Calculated properties

Q: What does ωB97X-D3(BJ) give for the gas-phase reaction SiCl3(CH2CH2CH3) + Si(OH)(OSiH3)3 → SiCl2(OH)(CH2CH2CH3) + SiCl(OSiH3)3 (second reactant: a molecular model of a lone silanol; surface modeled: silica)?
A: The Si-Cl distance (reacting bond in the first reactant) is 2.04 Å, the Si-Cl Mayer bond order (reacting bond in the first reactant) is 1.20, the Hirshfeld charge on the Si in the first reactant is 0.36 e, the Si-O distance (reacting bond in the second reactant) is 1.63 Å, the Si-O Mayer bond order (reacting bond in the second reactant) is 1.34 and the Hirshfeld charge on the Si at the reaction site in the second reactant is 0.61 e.

Q: What does r²SCAN give for an unsupported Ø 0.43 nm nanowire with [010] axial orientation, made of nickel monosilicide [Pnma] (longitudinal transport at 300 K, one 4-atom Ni2Si2 unit per period) (remark: not checked against measurements; gapped, so only thermal carriers conduct and the value is very unsure)?
A: The ballistic conductance is 0.0047 G₀, the ballistic conductance per cross-sectional area is 0.0026 ×10¹⁵ S/m², the ratio to the bulk's ballistic conductance per area is 0.0045 and the ratio to the bulk's conductivity (at the same constant relaxation time) is 0.0020.

Q: What does HSE06 on r2SCAN+rVV10 geometries give for wurtzite Zn0.67Mg0.33O containing 8.33 at.% strontium relative to total cations (σ = 0, Zn28Mg16Sr4O48 SQS (one configuration), lowest path found for P reversal of 48 f.u., no constraint on the path)?
A: The calculated band gap (at the transition state) is 3.4 eV.

Q: What does HSE06 ΔSCF on r2SCAN+rVV10 geometries give for a surface Ge atom (bonded to 3 Ge, and to Ru of the adsorbate; 1.2 Å below the adsorbate-free surface's top heavy atom) beside reacted RuO4 (split into O3Ru (on Ge and Si) and O (on Si)) on H/Si0.5Ge0.5(100)-(2×1) with two H per dimer, one on each atom (coverage 0.82 × 10¹⁴ cm⁻²) (remark: its lab check passed, but had no case like this; one random arrangement of the alloy; a 3p hole stands in for the 3d one; other products may be lower)?
A: The core-level Ge 3d5/2 binding energy (from the vacuum level of the adsorbate-free surface, calibrated to one measured line) is 34.11 eV and the core-level Ge 3d5/2 binding-energy shift (relative to the substrate's own line) is 0.42 eV.

Task: estimate the r2SCAN+rVV10 result for α-quartz SiO2(0001) with a geminal silanol density of 9.7 nm⁻², after 3.5 nm⁻² of surface OH was swapped for Cl (surface unit cell of 1.44 nm²).
Answer: mean Bader charge before the modification (surface Si bonded to 1 Cl of the added atoms) 3.35 e, mean Bader charge after the modification (surface Si bonded to 1 Cl of the added atoms) 3.29 e, mean length of the intact back bonds to O before the modification (surface Si bonded to 1 Cl of the added atoms) 1.620 Å and mean length of the intact back bonds to O after the modification (surface Si bonded to 1 Cl of the added atoms) 1.613 Å

Task: estimate the r2SCAN+rVV10 result for vacancy-compensated Nd-doped Pca2₁ HfO2, Nd on 18.8% of cation sites and vacancies on 4.69% of O sites (σ = 0, single SQS configuration, Hf26Nd6O61) (remark: the polar phase is strongly distorted).
Answer: density 9.663 g/cm³ and effective polar phonon frequency 278 cm-1

Q: What does r2SCAN+rVV10 give for a substrate-free HfO2 film with a thickness of 5 cation layers, cut parallel to the (111) plane of the polar Pca21 crystal (polar axis c, in-plane lattice relaxed, with areas as cut, with 1 × (OH⁻ added on the positive face and H⁺ added on the negative face) per 45 Å² cell) (remark: not checked against measurements)?
A: The mean bond length of O bound to 3 cations (at the polarization's positive face) is 2.16 Å, the mean Bader charge of O bound to 3 cations (at the polarization's positive face) is -1.32 e, the mean bond length of O bound to 4 cations (at the polarization's positive face) is 2.17 Å, the mean Bader charge of O bound to 4 cations (at the polarization's positive face) is -1.34 e, the mean bond length of OH bound to 2 cations (at the polarization's positive face) is 2.21 Å and the mean Bader charge of OH bound to 2 cations (at the polarization's positive face) is -0.69 e.

Q: What does r2SCAN with a full core hole give for an O atom (of a hydroxyl; neighbours Ga at 1.95 Å (which has 5 O), Ga at 1.96 Å (5 O); H at 0.975 Å; 0.98 Å from the defect) at interstitial H (charge +1; as a hydroxyl; nearest metals Ga at 2.3 Å, Ga at 2.4 Å, Ga at 2.5 Å, Ga at 2.7 Å and Ga at 3.1 Å) in non-crystalline Ga2O3 (1 eV broadening, energies calibrated against the measured ZnO peak) (remark: such values missed their lab check; a learned potential made the glass)?
A: The onset of the O K-edge absorption (where the cross-section reaches 0.25 Mb) is 534.20 eV, the centroid of the O K-edge absorption (over 528 to 548 eV) is 539.72 eV, the peak energy of the O K-edge absorption (1st of 2 peaks) is 536.0 eV and the peak energy of the O K-edge absorption (2nd of 2 peaks) is 539.1 eV.

Task: estimate the HISS result for an O vacancy near the interface of SiO2 on Si3N4 (2.7 Å into the amorphous SiO2 from interface 1, at a site bonded to 2 Si) (remark: one site in one model; the same calculation in HSE06 missed its lab check).
Answer: transition level above valence band of amorphous Si3N4 (+2/+1) 1.26 eV, transition level above valence band of amorphous Si3N4 (+1/0) 1.83 eV, transition level above valence band of amorphous Si3N4 (0/-1) 4.38 eV and transition level above valence band of amorphous Si3N4 (-1/-2) 5.11 eV

Task: estimate the r2SCAN + transition-state theory with a kT/h prefactor result for a N3≡Ga• dangling bond near the SiO2/GaN polar-face interfaces (0.7 Å into the GaN from interface 1, the Ga face, (0001), of GaN against SiO2, total charge +1, reaction: Ga-H + H on an anion → bare Ga + H2) (remark: one path at one site in one model; not checked against measurements).
Answer: log10 of the zero-point-corrected forward rate per second (at 125 °C) 7.9 and log10 of the zero-point-corrected forward rate per second (at 400 °C) 10.2

Task: estimate the harmonic transition-state theory on RPBE//rev-vdW-DF2 result for the reaction Rh(CH3CH(CH2)CH3)(PF3)2* → Rh(CH3C(CH2)CH3)(PF3)2* + H* on Al/Rh-terminated RhAl(110) (remark: further bonds break past the saddle).
Answer: log10 of the forward rate constant in s⁻¹ (200 °C) 8.8, log10 of the forward rate constant in s⁻¹ (300 °C) 9.7 and log10 of the forward rate constant in s⁻¹ (400 °C) 10.3

Q: What does HISS give for interstitial H near the a-Al2O3/a-InGa3Zn2O8 interface (distance to interface 1 = 4.0 Å, in a-InGa3Zn2O8, CN(O) = 1 at q = +1, CN(Ga) = 1 and CN(Zn) = 1 at q = -1) (remark: one site in one model; shallow levels aren't counted)?
A: The stable charge across the gap of amorphous InGa3Zn2O8 is 1 e.

Task: estimate the r²SCAN result for a Zn atom (bonded to 5 O; to 4 O without the defect; 2.77 Å from the defect) at interstitial H (charge +1; as a hydroxyl; nearest metals Ga at 2.4 Å, In at 2.6 Å, Zn at 2.8 Å, Ga at 3.2 Å and Zn at 3.3 Å) in amorphous InGaZnO4 with a low mass density of 4.75 g cm⁻³ (remark: not checked against measurements; a learned potential made the glass; without the cell's charged background, about 0.2 eV higher per unit of positive charge; with the core hole its sign may differ).
Answer: initial-state Zn 1s binding-energy shift (relative to its element's mean in the defect-free film) 0.13 eV and initial-state Zn 1s binding-energy shift (relative to the same atom without the defect) 0.69 eV

Task: estimate the harmonic transition-state theory on rev-vdW-DF2 result for the reaction (CH3)2NNH2* → N(CH3)2* + NH2* on Ru(0001) precovered with 1.9 (EtCp) per nm² (1.59 nm² surface supercell) (remark: this method missed its lab check on clean surfaces' barriers; may be too fast, as any rise to the separated fragments isn't counted).
Answer: log10 of the forward rate constant in s⁻¹ (200 °C) 11.1, log10 of the forward rate constant in s⁻¹ (300 °C) 11.4 and log10 of the forward rate constant in s⁻¹ (400 °C) 11.7

Task: estimate the ωB97M-V//ωB97X-D3(BJ) result for the gas-phase dissociative electron attachment e⁻ + GeMe2F → GeMe2 + F⁻ (remark: not checked against measurements; a structure keeps a stray imaginary mode).
Answer: thermochemical threshold energy at 0 K 0.97 eV

Q: What does ωB97X-D3(BJ) give for the gas-phase reactant complex for Ru(C6H6) + Si(OH)4 → RuH(OSi(OH)3)(C6H6) (triplet; second reactant: a molecular model of a silanol, in a model with no Si-H; surface modeled: silica)?
A: The total Hirshfeld charge on the first reactant's atoms is -0.01 e and the net spin population on the first reactant's atoms is 1.94.

Task: estimate the ωB97X-D3(BJ) result for gaseous HfCpF2⁻ (singlet, anion of: (cyclopentadienyl)difluorohafnium).
Answer: Hirshfeld charge on the Hf atom 0.15 e, Hirshfeld charge on the cyclopentadienyl ligand -0.46 e and Hirshfeld charge on each F atom -0.34 e

Task: estimate the r2SCAN+rVV10 result for the etch step *MoO + *F → MoOF(g) (the Mo is an adatom, and takes F from the terrace) on Mo(110) with 0.9 F per nm² on its terrace (1.12 nm² cell) (remark: not checked against measurements; a higher saddle may lie on the way).
Answer: activation barrier 0.33 eV and reverse barrier (from the adsorbed products) 0.62 eV

Task: estimate the HSE06 band edges on the r2SCAN+rVV10 line-up result for a short-circuited VN(110)/Hf0.5Zr0.5O2(001)/VN(110) capacitor with a ferroelectric Pca2_1 film (8 cation planes thick, ordered alloy, rock-salt VN strained to fit the film, single domain, polarization counted from cubic fluorite) (remark: this method missed its lab check; the electrode is strained by up to 6.4%; an electrode reconstructed; an interface reacted).
Answer: electron barrier (interface that the polarization points away from) 2.34 eV, electron barrier (interface that the polarization points toward) 2.01 eV, hole barrier (interface that the polarization points away from) 3.44 eV and hole barrier (interface that the polarization points toward) 3.77 eV

Q: What does r2SCAN-D4//ωB97X-D3(BJ) give for the gas-phase dissociation O2 → O + O (parent molecule: oxygen) (remark: not checked against measurements)?
A: The bond dissociation energy at 0 K is 5.50 eV.

Q: What does PBEsol on HSE06 geometries give for a copper dopant on a titanium site (Cu_Ti) in rutile titanium(IV) oxide [P4_2/mnm] (charge 0, spin 3/2, about C1 symmetry, nucleus: Ti with 6 O at 1.81 to 2.14 Å, 3.06 Å from the atom with the most spin) (remark: hardly checked against measurements for such a metal; a lower, rearranged state exists)?
A: The isotropic ⁴⁷Ti hyperfine coupling a is 0.94 MHz and the axial ⁴⁷Ti hyperfine coupling b (A∥ = a + 2b) is -0.12 MHz.

Task: estimate the rev-vdW-DF2 result for Si-terminated tetragonal MoSi2(112) with F substituted for one first-layer Si atom (F shifts off the site during geometry optimization) (remark: this method missed its lab check on pure metals).
Answer: substitution energy (F taken from gaseous HF minus ½ H2, Si returned to solid Si) -0.12 eV and segregation energy (from the like site 4.4 Å deep, negative if this site is favored) -3.47 eV

Q: What does HSE06 give for aluminum on the zinc site with added hydrogen near the interface of a-Al2O3 on a-InGaZn4O7 (within non-crystalline InGaZn4O7, 6.7 Å from interface no. 1) (remark: one site in one model; not checked against measurements)?
A: The binding energy (positive if bound) relative to a free H atom (Fermi level at the VBM of amorphous InGaZn4O7) is 5.09 eV, the binding energy (positive if bound) relative to a free H atom (Fermi level at mid-gap of amorphous InGaZn4O7) is 3.86 eV and the binding energy (positive if bound) relative to a free H atom (Fermi level at the CBM of amorphous InGaZn4O7) is 2.62 eV.

Q: What does RPBE//PBE0-D3(BJ) give for the gas-phase reaction Al(CH3CH(CH2)CH3)Br2 → Al(CH3CH(CH2)CH3)Br + Br (remark: not checked against measurements)?
A: The reaction enthalpy at 298 K is 381.5 kJ/mol.

Q: What does ωB97M-V//ωB97X-D3(BJ) give for the gas-phase EI fragmentation pathway WCl3Br2 + e⁻ → WCl2Br2 + Cl⁺ + 2e⁻ (remark: not checked against measurements)?
A: The thermochemical threshold energy at 0 K is 15.58 eV.

Task: estimate the r2SCAN+rVV10 result for a substrate-free ZrO2 film with a thickness of 7 cation layers, cut parallel to the (101) plane of the polar Pca21 crystal (polar axis: c, adsorbates: none) (remark: not checked against measurements; it may have no barrier to the lower form; only metastable).
Answer: effective coordination number in cation layer 1 (counted from the polarization's positive face) 4.6, effective coordination number in cation layer 2 (counted from the polarization's positive face) 6.1, effective coordination number in cation layer 3 (counted from the polarization's positive face) 6.3, effective coordination number in cation layer 4 (counted from the polarization's positive face) 6.5, effective coordination number in cation layer 5 (counted from the polarization's positive face) 6.6 and effective coordination number in cation layer 6 (counted from the polarization's positive face) 6.1

Q: What does PBEsol on r2SCAN geometries give for silicon diffusion via vacancies in scandium trialuminide [Pm-3m] (substitutional on the Al site, paired with V_Al) (remark: not checked against measurements; activation energies built on it missed their lab check)?
A: The migration barrier (in all three dimensions) is 1.08 eV and the top of the highest hop in which the guest moves (above the lowest guest-vacancy pair) is 1.06 eV.

Q: What does HSE06//r2SCAN+rVV10 give for the reaction O(surface) + H2S(g) → S(surface) + H2O(g) on initially bare wurtzite ZnO(10-10), after replacing 1.5 O per nm² by S (1.34 nm² cell) (remark: not checked against measurements)?
A: The mean reaction energy (from zero up to this coverage) is -1.24 eV and the mean reaction energy (from 0.7 per nm² up to this coverage) is -1.23 eV.

Q: What does rev-vdW-DF2 on r2SCAN+rVV10 geometries give for one Co atom on free-standing graphene with a four-atom hole (one C and its three neighbours) (remark: the same calculation in r2SCAN+rVV10 missed its lab check)?
A: The binding energy (at its deepest site, against the free atom, positive if bound) is 3.88 eV and the energy relative to an adatom on the pristine sheet (at its deepest site) is -3.10 eV.

Q: What does transition-state theory on r2SCAN-D4//PBE0-D3(BJ) give for the gas-phase reaction InH2(NiPr2) → InH2(NHiPr) + propene (remark: not checked against measurements)?
A: The log10 of the high-pressure rate constant in s⁻¹ (200 °C) is -13.9, the log10 of the high-pressure rate constant in s⁻¹ (300 °C) is -9.1 and the log10 of the high-pressure rate constant in s⁻¹ (400 °C) is -5.7.

Q: What does RPBE//r2SCAN+rVV10 give for the reaction N2(g) → N2* (addition to dangling bonds; one N atom bonds to each site) at an atom of a step's edge and the lower terrace's nearest (bare Si and bare C) on bilayer-stepped 4H-SiC(000-1), otherwise H-saturated (surface cell area 2.62 nm²) (remark: not checked against measurements)?
A: The reaction energy (from the separated reactants to the product) is -0.11 eV.

Q: What does PBEsol give for a random distribution of C on the Si sublattice of titanium disilicide [Fddd] (defect-to-lattice-site ratio 6.2:100, corresponding to 9% of the silicon positions)?
A: The density is 4.18 g/cm³ and the volume change from the perfect crystal with as many sites (uncertain by 0.5 points or more) is -2.8 %.